When NdNiGe in Pnma is calculated with r²SCAN, the bulk modulus is 84 GPa.
When the (10-10) surface of Th2NiP2 in P63/mmc (no spin) is calculated with r²SCAN, the work function is 3.5 eV.
When Zr2PSe2 in R-3m, #166 is calculated with r²SCAN+rVV10, the volume is 22 Å³/atom.
When Li2SrSiS4 in I-42m, #121 is calculated with r²SCAN, the net magnetic moment is 0.0 μB/atom.
We ran r²SCAN on ErMoO4Br in P-1, #2 and found that its density is 5.56 g/cm³ and its energy above competing phases is -21 meV/atom.
We ran r²SCAN on the (001) surface plane of Hf3Mn2Ga6 intermetallic in Pmmn, #59 and found that its surface energy is 1.6 J/m2.
When Ge3Si in P-4m2, #115 is calculated with r²SCAN+rVV10, the elongation of the equilibrium shape is 1, the flatness of the equilibrium shape is 1.02, the mean surface energy of the equilibrium shape is 1.36 J/m², the formation energy of a 5 nm particle is 0.237 eV per atom, the sphericity of the equilibrium shape is 0.97 and the share of the equilibrium shape on {001} is 2.1 %.
We ran r²SCAN on Pr2NiGa12 in P4/nbm and found that its shear modulus is 53 GPa and its Young's modulus is 129 GPa.
We ran r²SCAN on the yttrium platinum phosphide YPt8P2 in C2/m, #12 and found that its net magnetic moment is 0.0 μB/atom.
When the copper molybdenum oxide Cu2MoO4 in Fddd, #70 is calculated with r²SCAN, the electronic permittivity by r2SCAN is 5.67.
When the (001) surface plane of AgAsO2 in Pbca, #61 is calculated with r²SCAN, the surface energy is 0.0 J/m2.
We ran r²SCAN on a neutral copper-site vacancy in Cu3AsSe3S in Cm, #8 and found that its change of the net moment by a vacancy is 0.00 μB.
When BaZnOTe in Cmcm, #63 is calculated with r²SCAN, the density is 6.08 g/cm³, the energy above competing phases is 92 meV/atom and the cohesive energy is 3.94 eV/atom.
We ran r²SCAN+rVV10 on a neutral silver-site vacancy in Ag2TeS3 in Cc, #9 and found that its change of the net moment by a vacancy is 0.00 μB.
We ran GGA-PBEsol on Ti2GeN in P63/mmc and found that its bulk modulus is 183 GPa.
When Sr5PdNb36O96 in Pm is calculated with r²SCAN, the volume is 13 Å³/atom.
We ran r²SCAN on the (10-10) surface plane of MAX-phase Ti2GaC (remark: on (10−10), O next to Ti, H to Ga and Ti) and found that its barrier to splitting adsorbed H2O in r2SCAN is 0.35 eV, its transition-state energy for splitting H2O in r2SCAN is -0.544 eV and its energy of H2O's fragments side by side in r2SCAN is -2.32 eV.
We ran r²SCAN+rVV10 on the (110) surface of Ag2HgGeSe3S in Pmn21 (remark: perhaps lowered by a distortion) and found that its surface energy is 0.3 J/m2.
When half-Heusler MgAuSn is calculated with r²SCAN, the bulk modulus is 80 GPa.
When Hg2CdZnS4 in I-42m is calculated with DD-r²SCANH with spin-orbit coupling, the calculated band gap is 1.5 eV.
When Sr16Y7Bi8SiO48 in P1, #1 is calculated with r²SCANh (remark: the magnetic order is undecided), the largest atomic moment is 0.17 μB and the magnetisation is 0.01 T.
When HgGa4Sb4Te in R3m, #160 is calculated with a fit to the RPA's screening (on r²SCAN's bands), the inverse range of the screening is 1.14 Å⁻¹.
When Ca on Y's site in orthorhombic YF3 in Pnma is calculated with the study of a defect in HSE06 (with r²SCAN's lattice and size correction), the defect's acceptor level by HSE06, above the valence-band top is 1.03 eV and the defect's deepest level by HSE06, from the nearer band edge is 1.03 eV.
We ran r²SCAN on the (100) surface of Sc3Ga5O12 in Cm and found that its surface energy is 0.7 J/m2.